Computed values

gaseous GaBr3, name: gallium tribromide / ωB97M-V//ωB97X-D3(BJ) / Br 4p contribution to the orbital occupied by the extra electron at the optimized anion geometry: 40 % / Ga 4s contribution to the orbital occupied by the extra electron at the optimized anion geometry: 34 % / Ga 4p contribution to the orbital occupied by the extra electron at the optimized anion geometry: 19 % / fraction of the relaxed anion's excess-electron orbital outside the occupied free-atom shells: 6 % / rms radius of the anion orbital holding the extra electron after geometry relaxation: 2.2 Å
reaction of Si(NH2)2(OH)-NH2 (SiN cluster model) with liquid water to break the Si-N bond, 3 further explicit waters, in pure water, associative path / DLPNO-CCSD(T)/CBS//B3LYP-D4 plus ωB97M-V/SMD solvation (remark: this method missed its lab check) / ΔG_RC relative to isolated reactants (T = 25 °C): 12.1 kJ/mol / ΔG_TS1 vs. isolated reactants (Si–O bond making plus 2 H transfers, T = 25 °C): 66.7 kJ/mol / Gibbs free energy change for forming the intermediate adduct from the separated reactants at 25 °C: -7.2 kJ/mol / ΔG‡(TS2) with respect to the separated reactants for Si–N bond scission at 25 °C: 0.2 kJ/mol / ΔG of the product complex vs. separated reactants (25 °C): -60.7 kJ/mol
the gas-phase dissociative electron attachment e⁻ + Ir(NH2)2 → Ir(NH2) + NH2⁻ / CCSD(T)//ωB97X-D3(BJ) (remark: not checked against measurements) / 0 K thermochemical threshold energy: 2.99 eV
cyclo[C(CH2CH3)(SiI3)CHCHCHCH](ad) → C2H5C5H4(ad) + SiI3(ad) reaction on the Ni termination of δ-Ni2Si(100) (unit cell with b < a < c) / optB88-vdW//rev-vdW-DF2 (remark: the same calculation in rev-vdW-DF2 missed its lab check; the path may rise further; only an estimate, as no saddle converged; further bonds break past the saddle) / activation energy (E_a) relative to the adsorbed reactant state: 0.26 eV / transition-state energy referenced to the vapor-phase reactant: -1.79 eV
electron-induced breakup of a free MoO2HCl molecule into structurally rearranged Mo(O)HCl⁺, a neutral oxygen atom and 2 outgoing electrons / CCSD(T)//ωB97X-D3(BJ) (remark: not checked against measurements; a large triples correction) / 0 K thermochemical threshold energy: 15.08 eV
rutile-type TiO2–HfO2 superlattice with (110) interfaces, 1 and 1 cation planes in turn, stress-free, space group Pm, the ideal rutile cell's axes a ≤ b, single domain at 0 K and fixed strain / PBEsol (remark: the same calculation in r2SCAN+rVV10 missed its lab check; the cell is polar, so this may be a frozen ferroelectric's response; undoped rutile TiO2 comes out much too soft) / smallest principal value of the zero-frequency dielectric tensor: 27.2 / intermediate principal static dielectric constant: 45.7 / largest principal zero-frequency dielectric constant: 134
bare (110)-oriented tungsten surface, ordered monolayer of the carboxylic acid C12H24O3 (R-COOH → RCOO* + ½ H2, R = 11-hydroxyundecyl) / optB88-vdW on rev-vdW-DF2 geometries (remark: not checked against measurements; a small difference, which magnifies errors; at one density or more, a carboxylate has bent over, and binds through its carbon too) / incremental reaction energy per added molecule (3.54 → 4.04 nm⁻², negative if exothermic): -3.1 eV
hydroxylated monoclinic ZrO2(-111), with 4.5 bridging OH per nm², reaction O-H* + (O)2Zr(C5H5)(NMe2)* → (O)3Zr(C5H5)* + HNMe2 (later ligand exchange; following O-H* + ZrCp(NMe2)3 → O-Zr(C5H5)(NMe2)2* + HNMe2 and then O-H* + O-Zr(C5H5)(NMe2)2* → (O)2Zr(C5H5)(NMe2)* + HNMe2; the grafted Zr is bonded to three O of the surface), 1.33 nm² cell / HSE06-D3(BJ)//r2SCAN+rVV10 (remark: not checked against measurements) / E_rxn to fully separated products: 1.45 eV / pre-desorption reaction energy (to adsorbed products): 0.38 eV / desorption energy of the gas-phase product: 1.07 eV
Si2H6 adsorbed on the hydroxylated monoclinic HfO2 (-111) surface (2.3 terminal OH/nm² and 2.3 bridging OH/nm²), coverage 0.76 per nm², intact / r2SCAN+rVV10 / surface distortion energy: 0.74 eV / adsorbate preparation energy: 2.03 eV / interaction energy of the strained adsorbate and surface in the distortion/interaction analysis: -3.52 eV / adsorption energy contribution from nonlocal vdW correlation: -0.39 eV
amorphous InZnO_x (In/Zn = 1/2), O atom (bonded to 3 In and 1 Zn; to 2 In and 1 Zn without the defect; 3.57 Å from the defect) at an O vacancy holding one H (charge -1; as H on metal; the missing O was bonded to 2 In and 2 Zn; nearest metals Zn at 1.9 Å, Zn at 2.0 Å, In at 2.2 Å, In at 2.4 Å and Zn at 3.3 Å) / HSE06 on r2SCAN geometries (remark: such values missed their lab check; a learned potential made the glass; it may ionize in a larger cell; metals trap two of the electrons, and in HSE06 such forms are almost never as stable as charge +1) / ¹⁷O quadrupole coupling C_Q (eQV_zz/h): 3.41 MHz
amorphous SiO2 with 4.1 OH/nm², reaction O-H* + HfI4 → O-HfI3* + HI at a full inhibitor layer of (dimethylamino)trimethylsilane (bound by SiMe3(NMe2) + H* → SiC3H9* + C2H7N; 2.8 per nm²), 1.45 nm² cell, gas at 10 Pa / transition-state theory on rev-vdW-DF2//r2SCAN+rVV10 (remark: not checked against measurements; an unconfirmed saddle; one patch of a glass that a learned potential made; the slab has a lower form; with estimated vibrations) / log10 of the net turnover frequency in s⁻¹ at 150 °C, neglecting competing reactions: -21.8 / log10 of the net turnover frequency in s⁻¹ at 250 °C, neglecting competing reactions: -17.9 / log10 of the net turnover frequency in s⁻¹ at 350 °C, neglecting competing reactions: -15.2
gas-phase reaction FeCpI(CO)2 → FeCpI(CO) + CO / ωB97M(2)//PBE0-D3(BJ) (remark: this method missed its lab check; far from the other functionals; a ground state's spin is unsure) / bond dissociation enthalpy at 298 K: 253.1 kJ/mol
gaseous TeOF, name: fluorooxotellurium / ωB97M-V without VV10//ωB97X-D3(BJ) / dipole moment: 3.70 D
antipolar o-ZrO2 (Pbca) with Ce substituted at 6.25% of the cation sites, clamped to the polar phase's (001) plane at -3% biaxial strain, in its own lowest orientation, one quasi-random Zr30Ce2O64 cell / r2SCAN (remark: not checked against measurements) / shortest lattice parameter of the pseudocubic cell: 4.946 Å / intermediate axis length of the pseudocubic unit cell: 5.146 Å / maximum pseudocubic lattice parameter: 5.335 Å
interstitial Cl in amorphous InGaZnO4 (cooled at 270 K/ps), at a site where it rests at charge -1 as a chloride ion, with Cl bonded to Zn at 2.34 Å, In at 2.53 Å, Fermi level at the conduction band minimum, against ½Cl2 / r2SCAN (remark: a learned potential made the glass; not checked against measurements; one site in one model) / E^f (q = -1): -1.21 eV
SiO2 on Si0.75Ge0.25(001) strained to Si, O atom (bonded to 2 Si at 1.63 to 1.64 Å with an angle of 134°; 4.0 Å from the defect's centre; 2.5 Å into the amorphous SiO2 from the interface) at an O vacancy (charge 0; 5.6 Å into the amorphous SiO2 from the interface) in a stack / r2SCAN ΔSCF on HSE06 geometries (remark: atoms' shifts narrowly missed their lab check; one small model of the interface; the alloy is an ordered stand-in) / O 1s chemical shift relative to the same atom in the absence of the defect: 0.04 eV